DFT results

Formula  Symmetry  Theory  E_f [eV atom⁻¹]
ZnTiCTe  R3m  DFT (r2SCAN)  0.2